Calculated properties

formula & symmetry & functional & result \\
\hline
MgPdAu & Cmcm & DFT-r2SCAN & compression modulus 119 GPa \\
LiRh2Si & Fm-3m & DFT-r2SCAN & color coordinate L* 76; a* (CIELAB colour) 1; CIE 1976 b* coordinate 1; chroma C* 2 \\
BaAu$_2$GeS$_4$ & I222 & r2SCAN+rVV10 & pressure coefficient of the band gap dE_g/dP -132 meV/GPa; calculated bandgap volume deformation potential α$_V$ 4.73 eV; calculated rate of change of the minimum vertical gap with the natural logarithm of volume 5.29 eV; inverse volume compressibility 35.8 GPa \\
RbAlSe$_2$ & Fddd & r2SCAN+rVV10 & calculated minimum direct band gap 3.12 eV \\
Sc$_3$Pt$_2$Au & P4/mmm & DFT-r2SCAN & mean atomic volume 18.3 Å3/atom \\
ZnHf4N3 & P63/mmc & DFT-r2SCAN & real part of the relative permittivity at 633 nm -5.6; ε$_2$ at 633 nm 18 \\
Ca$_5$Ni$_9$P$_7$ & P-6 & DFT-r2SCAN & bulk resistivity times mean free path along the axis where the product is largest 57.5 ×10⁻¹⁶ Ω m² \\
TiCr$_2$Mn$_3$ & P4/mmm & DFT-r2SCAN & plasma frequency 4.97 eV; Fermi-surface rms average of v$_F$ 4.58 ×10⁵ m/s; product of resistivity and mean free path 9.95 ×10⁻¹⁶ Ω m²; ω$_p$,min 4.54 eV; maximum plasma frequency 5.17 eV; resistivity–mean free path product along the best axis 8.63 ×10⁻¹⁶ Ω m² \\
Y$_2$Ni$_2$Ir$_2$P$_3$ & I-4m2 & DFT-r2SCAN & V$_{zz}$ at the Y nucleus -3.53 ×10²¹ V/m²; η$_Q$(Y) 0.79; V$_{zz}$ at the Ni nucleus -2.96 ×10²¹ V/m²; η$_Q$(Ni) 0.62; abs(C$_Q$) for Ni 11.6 MHz; highest-frequency Ni NQR line 6.16 MHz \\
Ni$_9$Ge$_2$Si & P4/mmm & DFT-r2SCAN & shear modulus G 104 GPa; E-modulus 271 GPa; Poisson's ratio 0.30; calculated density 8.98 g/cm³; inverse volume compressibility 223 GPa; universal elastic anisotropy (A$_U$) 0.33 \\
Cs$_3$LaSb$_2$Te$_6$ & C2/m & r2SCAN+rVV10 & abs(C$_Q$) for Sb 24.5 MHz; highest-frequency Sb NQR line 7.35 MHz \\
Ag$_3$Ni$_2$O$_4$ & P6$_3$/mmc & DFT-r2SCAN & N_4d(E$_F$) of Ag in states/(eV·Ag atom) 0.093; N_3d(E$_F$) of Ni in states/(eV·Ni atom) 0.69; N_2p(E$_F$) of O in states/(eV·O atom) 0.45 \\
Sr2Ag2Sn3 & C2/m & DFT-r2SCAN & formation enthalpy -0.39 eV/atom \\
DyZnTl & P6$_3$/mmc & DFT-r2SCAN & mean atomic volume 22.7 Å3/atom \\
Ca$_2$RhZn$_3$ & R-3m & DFT-r2SCAN & average volume of calcium atoms by Bader partitioning 13.8 Å3; average volume of rhodium atoms by Bader partitioning 25.1 Å3; average volume of zinc atoms by Bader partitioning 19.5 Å3 \\
monoclinic Rb2LaCeS4 & No. 10 & r2SCAN+rVV10 & magnetization M 0.12 μ_B/atom \\
CrSnGeO$_6$ & P4$_2$nm & r2SCAN+U & magnitude of the Cr spin magnetic moment with spin-orbit coupling 1.77 μ_B; total spin magnetic moment with spin-orbit coupling 2.00 μB per formula unit \\
Cs$_3$NaPb$_2$F$_9$ & P-3m1 & DFT-r2SCAN & formation enthalpy -2.71 eV/atom \\
Sr3PdPt8 & R-3m & DFT-r2SCAN & first-neighbor distance r(Pt–Pt) 2.68 Å; shortest Pd–Pt bond length 2.76 Å; shortest Sr–Pt bond length 3.15 Å \\
Mg$_2$CrGa$_3$ & Cmcm & DFT-r2SCAN & single-crystal elastic constant C44 45.4 GPa; single-crystal elastic constant C55 24.1 GPa; single-crystal elastic constant C66 60.2 GPa \\
Bi2MgO4 & P42/mbc & DFT-r2SCAN & V$_{zz}$ at the Bi nucleus -65.4 ×10²¹ V/m²; η$_Q$(Bi) 0.12; abs(C$_Q$) for Bi 668 MHz; highest-frequency Bi NQR line 111 MHz; V$_{zz}$ at the Mg nucleus -0.49 ×10²¹ V/m²; η$_Q$(Mg) 0.42 \\
Sn3GeO5 & P21 & DFT-r2SCAN & 4p orbital population per Ge atom (occupied states) 1.0; occupied Ge 4p band center relative to the valence band maximum -5.88 eV; 2p orbital population per O atom (occupied states) 5.0; occupied O 2p band center relative to the valence band maximum -4.44 eV \\
NdNiIn & P-62m & DFT-r2SCAN & real part of the relative permittivity at 633 nm 1.7; ε$_2$ at 633 nm 25 \\
Tl$_2$AgSn$_3$S$_8$ & R3m & r2SCAN+rVV10 & DOS at E$_F$ 0.28 per eV per atom \\